{"compound": "Ti(CH3)Cl3 on Ti-precovered (19.0 nm⁻²) Al-terminated γ-TiAl(110)", "system": "simulation cell of 1.37 nm² in the surface plane", "method": "rev-vdW-DF2", "remark": "the surface itself rearranges; the layer rearranges into a lower form than its reference; an adsorbed state may be short-lived; it may split as it lands", "maximum Ti–Cl bond distance in the adsorbate [Å]": 2.75}